Calculated properties

| formula | space group | system | method | result |
|---|---|---|---|---|
| Ba2Ag | P-3m1 | (10-10) surface, 12.3 Å film | r²SCAN+SOC | work function Φ 2.26 eV |
| Zn2IrCa | No. 63 | - | DFT-LDA | mean atomic volume 17.2 Å3/atom |